Q: What does r²SCAN give for Ca1 O6 Rh1 Te1 (space group P312)?
A: The cell volume per atom is 13 Å3/atom.

Q: What does G0W0@r2SCAN give for B1 Mg2 O5 Sc1 (space group P2/m)?
A: The quasi-particle gap from single-shot GW is 6.63 eV.

Q: What does r²SCAN give for Ag5 Ga1 (space group P-62m)?
A: The calculated density is 9.90 g/cm^3, the E<sub>coh</sub> is 2.86 eV/atom and the Fermi-level density of states is 0.237 per eV per atom.

Q: What does r²SCAN give for Nb1 O10 V3 (space group P2<sub>1</sub>)?
A: The calculated density is 3.14 g/cm^3 and the E<sub>coh</sub> is 6.06 eV/atom.